DFT results

We ran DFT (PBEsol) on the neutral point defect H_i in ZnCdMgO3 in No. 8 (under +1% of biaxial strain in the (11-20) plane, 24-atom cell, from the pure elements) and found that its defect formation energy is 1.12 eV.

When the neutral point defect C_i in PdTiGe in No. 157 (27-atom cell, from the pure elements) is calculated with PET-OMat-S (machine-learned potential), the defect formation energy is 1.50 eV.

When a neutral K vacancy in KHgAs in P63/mmc (24-atom cell, from the pure elements) is calculated with PET-OMat-S+D3(BJ) (machine-learned potential), the defect formation energy is 2.28 eV.

When the neutral point defect V_Yb in YbC6 in No. 194 (56-atom cell, C-rich) is calculated with DFT (PBEsol) (remark: doubtful), the defect formation energy is 0.23 eV.

When the neutral point defect V_Al in HAlO2 in No. 36 (32-atom cell, from the pure elements) is calculated with r²SCAN+D4 (remark: doubtful: it includes the strain energy of another functional's geometry), the defect formation energy is 13.63 eV.

When the neutral point defect V_Mo (next to 3 S and 3 Se) in WMoS3Se in No. 156 (36-atom cell, from the pure elements) is calculated with DFT-LDA (remark: doubtful: it includes the strain energy of another functional's geometry), the defect formation energy is 5.95 eV.

We ran SevenNet-0 (machine-learned potential) on the neutral point defect V_Pd in Pd2SrAs2 in No. 139 (25-atom cell, from the pure elements) and found that its defect formation energy is 0.74 eV.

We ran optB88-vdW on the neutral point defect B_C (next to 2 C and 2 N) in BC2N in No. 25 (32-atom cell, from the pure elements) (remark: doubtful: it includes the strain energy of another functional's geometry) and found that its defect formation energy is -1.18 eV.

When a neutral O vacancy in Ni2SiO4 in Fd-3m (28-atom cell, from the pure elements) is calculated with DFT (PBE), the defect formation energy is 4.58 eV.

We ran PET-OMat-S (machine-learned potential) on a neutral Sc vacancy (site 3 of 3) in GaSc5N6 in P-6m2 (36-atom cell, from the pure elements) and found that its defect formation energy is 9.43 eV.

We ran MACE-MPA-0 (machine-learned potential) on the neutral point defect V_O (site 3 of 3) in ZnCd5O6 in No. 164 (36-atom cell, from the pure elements) and found that its defect formation energy is 3.34 eV.

We ran DFT (PBE) on the neutral point defect Ge_Ga (next to 9 Ga and 3 Ge) in Ga3Ge2 in No. 166 (35-atom cell, Ga-rich) and found that its defect formation energy is -0.03 eV.

When the neutral point defect V_W in MoWC in No. 119 (30-atom cell, from the pure elements) is calculated with PET-OMAD-S (machine-learned potential), the defect formation energy is 2.70 eV.

When the neutral point defect Ir_La in IrLaSi3 in No. 107 (25-atom cell, from the pure elements) is calculated with optB88-vdW (remark: doubtful: it includes the strain energy of another functional's geometry), the defect formation energy is 4.30 eV.

When the neutral point defect K_Na in Li2NaKSe2 in No. 99 (24-atom cell, from the pure elements) is calculated with PET-OMat-S (machine-learned potential), the defect formation energy is -0.19 eV.

When the neutral point defect V_Se in Mo3TaS6Se2 in No. 44 (24-atom cell, from the pure elements) is calculated with optB88-vdW (remark: doubtful: it includes the strain energy of another functional's geometry), the defect formation energy is 2.48 eV.

We ran DFT (PBE) on the neutral point defect V_Mg in Zn4MgO5 in No. 166 (40-atom cell, from the pure elements) and found that its defect formation energy is 6.79 eV.

We ran rev-vdW-DF2 on the neutral point defect Mo_i in MoW3S4Te4 in No. 156 (36-atom cell, from the pure elements) and found that its defect formation energy is 2.37 eV.

When the neutral point defect Na_Li in Nb2LiNaO6 in No. 146 (40-atom cell, from the pure elements) is calculated with DFT (PBEsol) (remark: doubtful: it includes the strain energy of another functional's geometry), the defect formation energy is 0.13 eV.

When a neutral C-on-Si antisite (site 5 of 7) in SnSi7C8 in Pm (32-atom cell, from the pure elements) is calculated with LAK (remark: doubtful: it includes the strain energy of another functional's geometry), the defect formation energy is 4.41 eV.

When a neutral Sb vacancy in InAlPSb in Pmm2 (32-atom cell, from the pure elements) is calculated with DFT (PBE) (remark: doubtful), the defect formation energy is 1.94 eV.

When the neutral point defect P_Al (next to 1 As and 3 P) in Al3PAs2 in No. 156 (under +1.2% of biaxial strain in the (0001) plane ({111} on the underlying cubic axes), 24-atom cell, from the pure elements) is calculated with DFT-LDA (remark: doubtful: it includes the strain energy of another functional's geometry), the defect formation energy is 2.64 eV.

We ran SevenNet-l3i5 (machine-learned potential) on the neutral point defect Si_Ge in Ti2SiGe in No. 10 (24-atom cell, from the pure elements) and found that its defect formation energy is -0.09 eV.

We ran DFT (PBE) on the neutral point defect Al_Ti in AlGaTi2 in No. 47 (32-atom cell, from the pure elements) and found that its defect formation energy is 0.38 eV.

When the neutral point defect Cu_Ga in AlGaCu2S4 in No. 82 (32-atom cell, from the pure elements) is calculated with DFT (PBE), the defect formation energy is 1.46 eV.

When a neutral N vacancy (site 1 of 2) in HfTaN2 in Amm2 (36-atom cell, from the pure elements) is calculated with DFT (PBEsol), the defect formation energy is 3.10 eV.

We ran DFT-LDA on the neutral point defect As_In (next to 1 As and 3 Sb) in AlIn2AsSb2 in No. 156 (under +2% of biaxial strain in the (0001) plane (on the ordered crystal's own axes), 24-atom cell, from the pure elements) (remark: doubtful: it includes the strain energy of another functional's geometry) and found that its defect formation energy is 1.35 eV.

When the neutral point defect V_O in rutile-type IrO2 (24-atom cell, O-rich) is calculated with DFT (r2SCAN), the defect formation energy is 3.71 eV.

When the neutral point defect V_Zn in Zn4GeSiO8 in No. 82 (28-atom cell, from the pure elements) is calculated with DFT (PBEsol), the defect formation energy is 6.43 eV.

We ran SevenNet-l3i5 (machine-learned potential) on the neutral point defect Co_Al (next to 8 Al and 6 Co) in Al9Co7 in No. 221 (32-atom cell, Co-rich) and found that its defect formation energy is -2.55 eV.

When the neutral point defect V_C (site 2 of 2) in 4H-SiC (72-atom cell, Si-rich) is calculated with SevenNet-l3i5 (machine-learned potential), the defect formation energy is 2.28 eV.

We ran DFT (PBEsol) on the neutral point defect Nb_Ta (site 2 of 2) in NbTaN2 in No. 25 (24-atom cell, from the pure elements) and found that its defect formation energy is -0.04 eV.